crystal & space group & case & theory & remark & result \\
\hline
Ti$_{2}$NbAl$_{3}$ & No. 164 & - & PBEsol & - & intrinsic resistivity at 300 K 43.1 μΩ cm \\
GaB$_{4}$As$_{2}$P$_{2}$Sb & No. 1 & - & r2SCAN & - & ε(0) 10.8 \\
BaCuZn$_{2}$Ga & No. 44 & - & PBEsol & - & bulk modulus B$_{0}$ 55 GPa \\
B19 MoRh & Pmma & +4.5% shear strain between [100] and [001] & r2SCAN & - & DOS within ~0.2 eV of E$_{F}$ 0.718 states/eV per atom; avg. Fermi velocity v$_{F}$ 5.151 10⁵ m/s; E$_{strained}$ − E$_{unstrained}$ 9.832 meV/atom; τ 5.110 GPa \\
Li2MoOF5 & Cm & - & HSE06 & - & theoretical electronic band gap 3.40 eV \\
MgZn$_{3}$O$_{2}$S$_{2}$ & No. 25 & - & HSE06 & - & density ρ 4.845 g/cm³; nearest-neighbor distance averaged over all atoms 2.102 Å; cell parameter a 3.549 Å; b 4.038 Å; unit cell dimension c 7.570 Å; avg. NN distance (Mg) 2.026 Å \\
Ca$_{3}$Zn$_{2}$P$_{4}$ & No. 12 & - & MACE-MPA-0 (machine-learned potential) & - & ΔH$_{f}$ -0.87 eV/atom \\
SbInS$_{3}$ & No. 11 & - & PBEsol & - & density ρ 4.576 g/cm³; nearest-neighbor distance averaged over all atoms 2.609 Å; cell parameter a 6.596 Å; b 3.824 Å; unit cell dimension c 9.576 Å; conventional-cell β 90.91 ° \\
hcp lead & No. 194 & starting from the C2/m structure & HSE06 & doubtful: it includes the strain energy of another functional's geometry & ΔE vs. FCC 22.17 meV/atom \\
Rb$_{2}$SnCl$_{4}$Br$_{2}$ & No. 139 & - & PET-MAD-S 1.6+D3(BJ) (machine-learned potential) & - & C$_{44}$ 12.60 GPa; Poisson's ratio (Voigt–Reuss–Hill average) 0.275; aggregate compressional wave velocity V$_{P}$ 2.783 km/s; transverse sound velocity v$_{t}$ of the polycrystalline aggregate 1.550 km/s; Debye temperature from elastic constants 165.7 K \\
NaBiSSe & R3m & - & PET-MAD-S 1.6 (machine-learned potential) & - & C$_{44}$ 24.91 GPa; Poisson's ratio (Voigt–Reuss–Hill average) 0.241; aggregate compressional wave velocity V$_{P}$ 3.584 km/s; transverse sound velocity v$_{t}$ of the polycrystalline aggregate 2.092 km/s; Debye temperature from elastic constants 234.8 K \\
Ga3AlPAs3 & Pmm2 & -1.5% biaxial strain in the (001) plane & MS2 & - & theoretical E$_{g}$^dir 1.534 eV \\
Ag$_{2}$AuIn & No. 123 & at the lattice parameters of Pd$_{2}$AuIn & HSE06 & - & minimum optical phonon frequency ω$_{min}$ at the Γ point (imaginary modes negative) 83.96 cm^-1 \\
BeCd$_{2}$STe$_{2}$ & No. 119 & - & PBEsol & - & hole eff. mass (directional harmonic avg.) 0.237 m_e; modulus of rigidity (Hill average) 21.04 GPa; Young's modulus E in the Hill approximation 55.78 GPa; C$_{11}$ 85.24 GPa; C$_{12}$ 27.30 GPa \\
Mg$_{3}$Cu$_{4}$S$_{5}$Se$_{2}$ & No. 160 & - & LDA & doubtful: it includes the strain energy of another functional's geometry & ΔH$_{f}$ -0.63 eV/atom \\
Cs$_{2}$MoCl$_{5}$ & No. 123 & - & r2SCAN & not the ground state; without LO-TO splitting & highest phonon wavenumber at q = 0 (without LO–TO splitting) 287 cm^-1 \\